Relaxed structures from a DFT study of Ni on Ga's site at the As core of the perfect 60° dislocation in GaAs (F-43m)

They can include metastable forms and reference structures, such as a clean host or a free molecule. Learned potentials proposed many of the starting structures, and made any amorphous part.

The defect in the dipole's cell (As288Ga287Ni, net moment 1 μB), relaxed in r2SCAN:
576
Lattice="18.9511 -19.7375 -0.8986 22.6495 19.7375 0.508 0 0 16.0337" pbc="T T T"
As 24.818 -0.432 -0.221
As 23.01 -3.708 0.019
Ga 18.323 -2.876 0.006
Ga 25.316 -2.869 0.02
Ga 23.178 -6.172 0.146
As 16.084 -3.747 0.094
As 20.671 -16.864 0.194
Ga 23.058 -16.044 0.18
As 23.203 -13.571 0.226
Ga 25.567 -12.78 0.243
As 25.612 -10.282 0.23
Ga 20.929 -9.454 0.223
As 20.871 -6.992 0.168
As 27.957 -6.916 0.211
Ga 16.26 -6.189 0.228
As 30.336 -3.43 0.192
Ga 16.133 -16.033 0.262
As 16.28 -13.578 0.324
Ga 18.586 -12.74 0.262
As 18.624 -10.283 0.268
Ga 27.954 -9.436 0.275
Ga 30.299 -5.987 0.275
Ga 14.066 -9.474 0.386
As 14.003 -7.051 0.391
Ga 11.62 -2.999 0.424
As 11.092 -0.632 0.359
As 11.783 -10.285 0.509
Ga 32.88 -2.735 0.493
Ga 9.462 -6.352 0.614
As 40.467 -0.437 0.642
As 7.156 -7.051 0.719
As 9.446 -3.965 0.738
As 33.512 -0.315 0.733
Ga 35.925 0.448 0.688
As 36.469 2.872 0.833
Ga 5.173 -2.862 0.861
Ga 8.184 0.333 1.041
Ga 1.259 0.434 1.009
Ga 32.142 3.969 1.004
Ga 34.446 7.046 0.958
As 5.749 -0.455 1.055
As 8.843 2.753 1.139
As 29.906 3.107 1.141
As 32.133 6.358 1.057
Ga 27.562 7.072 1.238
Ga 29.813 10.279 1.16
Ga 11.359 3.459 1.278
As 11.32 6.011 1.258
Ga 13.653 6.931 1.332
As 13.659 9.452 1.279
As 27.522 9.492 1.254
Ga 22.973 10.28 1.349
Ga 25.33 13.586 1.333
Ga 25.444 3.742 1.414
As 18.406 6.155 1.412
As 25.313 6.186 1.353
Ga 20.711 6.984 1.405
As 20.669 9.445 1.376
Ga 16.003 10.277 1.35
As 23.027 12.736 1.376
As 16.066 12.765 1.354
Ga 18.427 13.561 1.394
As 25.505 16.036 1.41
As 16.252 2.841 1.473
As 23.208 2.86 1.508
Ga 18.554 3.69 1.499
As 18.629 16.025 1.452
Ga 21.008 16.867 1.454
As 14.433 -0.531 1.581
Ga 16.666 0.393 1.684
Ga 23.612 0.421 1.739
As 21.353 -0.44 1.759
As 28.272 -0.355 1.78
As 19.509 -3.715 2.032
Ga 21.787 -2.881 1.993
As 26.6 -3.654 2.069
Ga 14.921 -2.921 2.084
Ga 28.947 -2.768 2.125
Ga 30.272 0.903 2.071
As 17.216 -16.881 2.249
Ga 19.555 -16.027 2.208
Ga 22.05 -12.742 2.232
As 22.096 -10.274 2.227
Ga 24.426 -9.458 2.224
As 17.414 -7.009 2.233
As 24.388 -6.979 2.165
Ga 19.694 -6.171 2.164
Ga 26.714 -6.135 2.191
As 19.718 -13.567 2.256
Ga 15.185 -12.726 2.343
As 29.119 -10.313 2.299
Ga 17.483 -9.457 2.277
As 31.476 -6.882 2.31
As 15.198 -10.29 2.374
Ga 12.862 -6.257 2.414
As 12.736 -3.843 2.4
Ga 10.635 -9.513 2.534
Ga 33.855 -6.118 2.453
As 34.019 -3.633 2.503
As 10.604 -7.113 2.591
Ga 36.459 -2.858 2.562
Ga 6.07 -6.21 2.748
As 36.991 -0.429 2.675
Ga 39.382 0.421 2.657
As 6.152 -3.78 2.847
Ga 8.45 -3.09 2.796
Ga 32.579 0.73 2.781
Ga 35.47 3.792 2.858
As 35.543 6.215 2.94
As 2.288 -0.419 3.029
Ga 4.667 0.434 3.044
As 33.178 3.086 2.976
As 9.041 -0.723 3.097
As 5.22 2.861 3.097
Ga 7.665 3.622 3.132
Ga 30.998 7.114 3.084
As 30.964 9.515 3.141
Ga 28.762 3.901 3.163
As 7.766 6.114 3.164
As 28.719 6.308 3.224
Ga 10.143 6.895 3.239
As 12.668 2.714 3.326
As 24.111 9.454 3.345
Ga 12.488 10.324 3.262
Ga 26.393 10.303 3.274
As 26.422 12.738 3.322
As 26.597 2.913 3.424
Ga 14.988 3.641 3.434
As 14.879 6.127 3.361
As 21.882 6.16 3.414
Ga 17.206 6.969 3.402
Ga 24.16 7.006 3.361
As 17.179 9.447 3.363
Ga 19.508 10.265 3.38
As 19.571 12.731 3.396
Ga 21.9 13.565 3.389
Ga 24.436 16.887 3.428
Ga 13.144 0.25 3.475
As 19.763 2.859 3.528
Ga 22.037 3.704 3.497
As 22.099 16.023 3.452
As 17.887 -0.443 3.737
Ga 20.149 0.412 3.725
Ga 27.038 0.497 3.731
As 24.816 -0.433 3.787
As 23.009 -3.71 4.027
Ga 18.327 -2.877 4.016
Ga 25.315 -2.87 4.028
As 16.089 -3.748 4.106
As 20.657 -16.86 4.21
Ga 23.036 -16.027 4.205
As 23.196 -13.56 4.241
As 25.609 -10.273 4.242
Ga 20.931 -9.457 4.232
As 20.871 -6.994 4.176
As 27.957 -6.917 4.219
Ga 16.261 -6.189 4.238
Ga 23.178 -6.175 4.154
As 30.337 -3.43 4.2
Ga 16.137 -16.035 4.27
As 16.282 -13.579 4.331
Ga 25.559 -12.764 4.261
Ga 18.588 -12.743 4.271
As 18.625 -10.285 4.276
Ga 27.954 -9.437 4.284
Ga 30.299 -5.987 4.283
Ga 14.067 -9.475 4.394
As 14.004 -7.052 4.4
Ga 11.636 -3.027 4.433
As 11.122 -0.655 4.41
As 11.783 -10.283 4.515
Ga 32.882 -2.735 4.5
Ga 9.467 -6.371 4.628
As 7.157 -7.056 4.727
As 40.437 -0.436 4.661
As 33.518 -0.316 4.739
Ga 35.933 0.447 4.693
As 9.461 -3.989 4.756
As 36.473 2.872 4.84
Ga 5.164 -2.86 4.874
Ga 1.208 0.442 5.038
Ga 32.142 3.969 5.012
Ga 34.446 7.048 4.965
As 5.704 -0.443 5.062
Ga 8.122 0.338 5.072
As 29.906 3.107 5.149
As 32.134 6.357 5.064
As 8.824 2.746 5.15
Ga 27.562 7.071 5.246
Ga 29.812 10.275 5.168
Ga 11.354 3.456 5.287
As 11.316 6.007 5.268
Ga 13.651 6.926 5.341
As 13.657 9.449 5.288
As 27.521 9.49 5.262
Ga 25.329 13.585 5.342
Ga 25.444 3.741 5.422
As 18.404 6.154 5.42
As 25.313 6.185 5.361
Ga 20.71 6.982 5.413
As 20.668 9.444 5.384
Ga 16.001 10.274 5.359
Ga 22.972 10.28 5.357
As 23.025 12.736 5.384
As 16.063 12.763 5.362
Ga 18.423 13.559 5.403
As 25.498 16.037 5.42
As 16.25 2.839 5.482
As 23.208 2.859 5.516
Ga 18.553 3.688 5.507
As 18.623 16.023 5.462
Ga 20.999 16.865 5.466
As 14.426 -0.534 5.6
Ga 16.662 0.391 5.696
Ga 23.611 0.42 5.749
As 21.353 -0.441 5.771
As 28.273 -0.355 5.788
As 19.51 -3.715 6.043
Ga 21.787 -2.882 6.002
As 26.601 -3.655 6.076
Ga 14.923 -2.923 6.095
Ga 28.947 -2.768 6.133
Ga 30.275 0.901 6.072
Ga 19.552 -16.025 6.228
As 22.096 -10.272 6.24
Ga 24.426 -9.457 6.24
As 17.414 -7.009 6.243
As 24.387 -6.979 6.176
Ga 19.694 -6.171 6.173
Ga 26.714 -6.135 6.199
As 17.213 -16.881 6.263
As 19.717 -13.565 6.27
Ga 22.049 -12.74 6.251
As 29.118 -10.314 6.308
Ga 17.483 -9.457 6.286
As 31.475 -6.883 6.319
Ga 15.186 -12.726 6.351
As 15.198 -10.29 6.384
Ga 12.864 -6.263 6.426
As 12.741 -3.849 6.417
Ga 10.638 -9.521 6.545
Ga 33.853 -6.119 6.462
As 34.017 -3.634 6.512
As 10.608 -7.122 6.606
Ga 36.455 -2.859 6.574
As 36.983 -0.429 6.69
Ga 39.369 0.423 6.68
Ga 6.069 -6.215 6.754
Ga 8.447 -3.099 6.802
Ga 32.581 0.73 6.785
As 6.149 -3.784 6.851
Ga 35.47 3.791 6.865
As 35.544 6.215 6.947
As 2.27 -0.417 7.04
As 33.178 3.086 6.984
As 9.014 -0.726 7.112
Ga 4.641 0.44 7.058
As 5.21 2.864 7.109
Ga 7.654 3.625 7.147
Ga 30.998 7.111 7.092
As 30.965 9.511 7.148
Ga 28.762 3.9 7.171
As 7.763 6.115 7.173
As 28.719 6.306 7.232
As 12.664 2.712 7.335
Ga 10.14 6.893 7.251
Ga 12.487 10.323 7.271
Ga 26.392 10.3 7.282
As 26.421 12.736 7.329
As 26.597 2.912 7.432
Ga 14.986 3.639 7.443
As 14.877 6.125 7.37
As 21.881 6.158 7.422
Ga 17.205 6.967 7.41
Ga 24.159 7.004 7.369
As 17.178 9.445 7.372
As 24.11 9.453 7.353
Ga 19.507 10.264 7.388
As 19.569 12.73 7.404
Ga 21.898 13.564 7.398
Ga 24.429 16.887 7.439
Ga 13.126 0.247 7.491
As 19.762 2.857 7.536
Ga 22.036 3.702 7.505
As 22.094 16.022 7.461
Ga 20.144 0.41 7.736
Ga 27.04 0.497 7.739
As 17.878 -0.444 7.75
As 24.819 -0.433 7.795
As 23.01 -3.709 8.036
Ga 18.325 -2.878 8.027
Ga 25.317 -2.87 8.037
As 16.085 -3.745 8.12
As 20.663 -16.862 8.225
Ga 23.049 -16.037 8.234
Ga 20.929 -9.454 8.242
As 20.871 -6.992 8.185
As 27.957 -6.917 8.228
Ga 16.26 -6.188 8.249
Ga 23.178 -6.173 8.163
As 30.336 -3.431 8.208
Ga 16.133 -16.033 8.281
As 16.28 -13.578 8.341
As 23.199 -13.567 8.256
Ga 25.564 -12.778 8.283
Ga 18.586 -12.74 8.282
As 18.624 -10.283 8.286
As 25.611 -10.282 8.255
Ga 27.953 -9.437 8.294
Ga 30.299 -5.987 8.292
Ga 14.067 -9.476 8.405
As 14.004 -7.052 8.415
Ga 11.629 -3.022 8.441
As 11.091 -0.651 8.427
As 11.784 -10.288 8.526
Ga 32.88 -2.734 8.51
Ga 9.467 -6.374 8.639
As 7.158 -7.062 8.73
As 40.444 -0.436 8.677
As 33.511 -0.315 8.749
Ga 35.925 0.448 8.706
As 9.458 -3.99 8.766
Ga 5.164 -2.868 8.881
As 36.469 2.872 8.85
Ga 32.143 3.968 9.02
Ga 34.447 7.044 8.974
As 5.688 -0.445 9.06
Ga 1.221 0.44 9.062
Ga 8.085 0.364 9.078
As 32.134 6.356 9.073
As 8.822 2.755 9.16
As 29.907 3.107 9.157
Ga 29.813 10.27 9.173
Ga 11.354 3.456 9.297
As 11.315 6.008 9.278
Ga 27.562 7.069 9.253
As 13.657 9.449 9.296
As 27.521 9.488 9.269
Ga 25.327 13.584 9.35
Ga 25.443 3.74 9.43
As 18.404 6.152 9.428
As 25.312 6.184 9.369
Ga 13.651 6.927 9.351
Ga 20.709 6.981 9.421
As 20.667 9.443 9.392
Ga 16.001 10.274 9.367
Ga 22.971 10.278 9.365
As 23.024 12.735 9.392
As 16.063 12.763 9.371
Ga 18.424 13.559 9.412
As 25.497 16.035 9.426
As 16.248 2.838 9.49
As 23.208 2.859 9.525
Ga 18.552 3.686 9.514
As 18.623 16.023 9.471
Ga 20.998 16.866 9.477
As 14.397 -0.529 9.623
Ga 16.645 0.387 9.708
As 21.355 -0.441 9.778
As 28.273 -0.355 9.797
Ga 23.613 0.42 9.756
Ga 21.788 -2.882 10.011
As 19.511 -3.715 10.051
As 26.601 -3.655 10.085
Ga 14.914 -2.918 10.108
Ga 28.947 -2.768 10.142
Ga 30.272 0.902 10.086
Ga 19.551 -16.024 10.237
As 22.096 -10.271 10.248
Ga 24.426 -9.455 10.246
As 24.388 -6.978 10.183
Ga 19.695 -6.171 10.182
Ga 26.714 -6.135 10.208
As 17.211 -16.88 10.272
As 19.717 -13.564 10.278
Ga 22.049 -12.739 10.26
As 29.12 -10.312 10.316
Ga 17.483 -9.457 10.295
As 17.415 -7.009 10.251
As 31.476 -6.881 10.327
Ga 15.184 -12.726 10.361
As 15.198 -10.291 10.393
Ga 12.857 -6.258 10.436
As 12.73 -3.841 10.432
Ga 33.854 -6.117 10.471
As 34.017 -3.633 10.521
Ga 10.636 -9.523 10.554
As 10.605 -7.124 10.616
Ga 36.456 -2.858 10.583
As 36.983 -0.428 10.699
Ga 39.37 0.423 10.689
Ga 6.069 -6.226 10.755
Ga 8.439 -3.088 10.808
Ga 32.578 0.731 10.798
As 6.148 -3.801 10.852
Ga 35.469 3.792 10.875
As 33.177 3.087 10.994
As 35.543 6.214 10.958
As 8.967 -0.698 11.143
As 2.299 -0.423 11.058
Ga 4.695 0.413 11.1
As 5.241 2.845 11.127
Ga 30.997 7.112 11.101
Ga 7.708 3.584 11.215
Ga 28.762 3.9 11.18
As 7.775 6.093 11.193
As 28.719 6.307 11.241
As 30.963 9.513 11.158
Ga 10.143 6.896 11.265
Ga 12.488 10.326 11.279
Ga 26.391 10.297 11.289
As 26.42 12.73 11.335
As 12.66 2.738 11.355
As 26.597 2.913 11.441
Ga 14.987 3.644 11.449
As 14.88 6.13 11.378
As 21.88 6.158 11.43
Ga 17.207 6.969 11.418
Ga 24.159 7.003 11.377
As 17.18 9.447 11.38
As 24.109 9.451 11.361
Ga 19.508 10.265 11.397
As 19.571 12.73 11.413
Ga 21.9 13.563 11.407
Ga 24.434 16.886 11.448
Ga 13.099 0.281 11.521
As 19.762 2.858 11.544
Ga 22.036 3.702 11.513
As 22.098 16.021 11.47
Ga 20.148 0.411 11.74
Ga 27.04 0.497 11.748
As 17.884 -0.444 11.75
As 24.818 -0.433 11.804
As 23.011 -3.709 12.045
Ga 18.326 -2.878 12.034
Ga 25.317 -2.869 12.045
As 16.086 -3.746 12.124
As 20.664 -16.862 12.229
Ga 23.052 -16.038 12.225
Ga 20.929 -9.454 12.25
As 20.871 -6.992 12.194
As 27.957 -6.916 12.236
Ga 23.179 -6.173 12.172
As 30.337 -3.43 12.217
Ga 16.132 -16.033 12.289
As 23.202 -13.567 12.26
Ga 25.567 -12.771 12.28
Ga 18.585 -12.74 12.289
As 18.624 -10.283 12.294
As 25.611 -10.277 12.26
Ga 27.955 -9.436 12.301
Ga 16.26 -6.189 12.256
Ga 30.299 -5.987 12.3
As 16.28 -13.578 12.35
Ga 14.066 -9.475 12.412
As 14.003 -7.051 12.421
As 11.033 -0.643 12.432
As 11.783 -10.286 12.536
Ga 11.597 -3.02 12.452
Ga 32.88 -2.734 12.519
Ga 9.459 -6.373 12.644
As 7.151 -7.058 12.743
As 40.449 -0.435 12.683
Ga 35.925 0.448 12.715
As 9.433 -3.992 12.775
As 33.512 -0.315 12.759
Ga 5.163 -2.868 12.875
As 36.469 2.872 12.859
As 5.893 -0.515 13.008
Ga 32.141 3.969 13.03
Ga 34.446 7.045 12.984
Ni 8.122 0.339 13.078
Ga 1.228 0.437 13.064
As 32.133 6.358 13.082
As 8.918 2.617 13.167
As 29.905 3.108 13.166
Ga 29.81 10.274 13.185
Ga 11.327 3.482 13.312
As 11.332 6.026 13.286
Ga 27.561 7.07 13.263
As 13.662 9.458 13.304
As 27.519 9.489 13.278
Ga 25.443 3.741 13.439
As 18.404 6.154 13.437
As 25.312 6.185 13.378
Ga 13.658 6.939 13.359
Ga 20.71 6.981 13.43
As 20.667 9.442 13.401
Ga 16.005 10.28 13.376
Ga 22.972 10.277 13.373
As 23.026 12.732 13.4
As 16.066 12.767 13.379
Ga 18.427 13.561 13.42
Ga 25.33 13.577 13.356
As 25.502 16.024 13.43
As 16.248 2.842 13.499
As 23.208 2.859 13.533
Ga 18.552 3.687 13.523
As 18.627 16.025 13.48
Ga 21.003 16.867 13.486
As 14.412 -0.529 13.61
Ga 16.655 0.393 13.702
As 21.355 -0.44 13.784
As 28.272 -0.355 13.805
Ga 23.613 0.421 13.764
Ga 21.788 -2.881 14.019
As 19.511 -3.715 14.059
As 26.601 -3.654 14.094
Ga 14.911 -2.92 14.107
Ga 30.272 0.903 14.094
Ga 19.552 -16.024 14.238
As 24.388 -6.978 14.192
Ga 19.694 -6.17 14.19
Ga 26.714 -6.135 14.216
Ga 28.947 -2.768 14.15
As 17.212 -16.88 14.279
As 19.717 -13.564 14.284
Ga 22.049 -12.739 14.261
As 22.096 -10.271 14.255
As 29.121 -10.31 14.325
Ga 17.483 -9.456 14.303
Ga 24.426 -9.455 14.252
As 17.415 -7.009 14.258
As 31.477 -6.88 14.336
Ga 15.184 -12.725 14.369
As 15.198 -10.29 14.4
Ga 12.856 -6.254 14.44
As 12.726 -3.838 14.431
Ga 33.855 -6.117 14.479
As 34.018 -3.632 14.529
Ga 10.635 -9.517 14.563
As 10.603 -7.118 14.622
Ga 36.457 -2.858 14.591
As 36.984 -0.428 14.707
Ga 39.371 0.423 14.694
Ga 6.074 -6.204 14.773
Ga 8.45 -3.037 14.81
Ga 32.578 0.731 14.806
As 6.159 -3.773 14.864
Ga 35.468 3.792 14.884
As 9.041 -0.653 15.017
As 2.357 -0.427 15.029
Ga 4.789 0.406 15.026
As 33.177 3.087 15.002
As 35.542 6.214 14.966
As 5.259 2.847 15.108
Ga 7.72 3.588 15.111
Ga 30.997 7.114 15.11
Ga 28.762 3.901 15.189
As 7.779 6.096 15.179
As 28.719 6.308 15.25
As 30.963 9.515 15.167
As 12.671 2.729 15.346
Ga 10.146 6.9 15.264
Ga 12.489 10.327 15.288
Ga 26.394 10.304 15.3
As 26.426 12.739 15.347
As 26.597 2.913 15.449
As 14.883 6.132 15.387
As 21.881 6.159 15.439
Ga 17.208 6.972 15.428
Ga 24.16 7.006 15.386
As 17.181 9.449 15.389
As 24.112 9.455 15.37
Ga 19.51 10.267 15.405
As 19.574 12.732 15.42
Ga 21.904 13.565 15.414
Ga 24.449 16.888 15.448
Ga 13.133 0.265 15.507
Ga 14.987 3.646 15.462
Ga 22.037 3.703 15.522
As 22.108 16.023 15.475
As 19.762 2.859 15.553
Ga 20.147 0.412 15.746
As 17.883 -0.442 15.756
Ga 27.039 0.498 15.757
